Simulation summary

HSE12s predicts that Hf2ZrNi4Si4 (C2/m) has a DOS near EF (about ±0.4 eV) of 0.257 states/eV per atom.

DFT-PBEsol predicts that Ir₂W₂PO₉ (P1) (two solute atoms near each other) has a DOS near EF (about ±0.4 eV) of 0.282 states/eV per atom.

DFT-HSE06 gives Zr₁₈Mo₆PdRh₁₁ (P-31m) a DOS near EF (about ±0.4 eV) of 0.432 states/eV per atom.

DFT-HSE06 gives a substitutional Mn impurity at the Ni site (Mn_{Ni}) in CoNi₂Sn₄ (R-3m) (site fraction 1/8) a DOS near EF (about ±0.4 eV) of 0.325 states/eV per atom, a spin polarization near EF of -10.20 % and a largest on-site spin moment of 3.847 μB.

DFT-HSE06 predicts that CaPtPdGa2 (P4/nmm) has a DOS near EF (about ±0.4 eV) of 0.386 states/eV per atom.

HISS gives SrCu₂O₃ (Cmmm) a DOS near EF (about ±0.4 eV) of 0.223 states/eV per atom.

DFT-r2SCAN predicts that a substitutional vanadium impurity at the Cr site (4-fold site) in MgCr₅Se₈ (I-4m2) (site fraction 1/10) has a DOS near EF (about ±0.4 eV) of 0.250 states/eV per atom, a spin polarization near EF of 99.99 %, a total spin moment ms of the cell of 31 μB and a largest on-site spin moment of 3.874 μB.

WC gives a substitutional C impurity at the N site (C_{N}) in Ba₃CrN₃ (P6₃/m) (site fraction 1/12) a DOS near EF (about ±0.4 eV) of 0.203 states/eV per atom, a total spin moment ms of the cell of 0.001 μB and a largest on-site spin moment of 0.000 μB.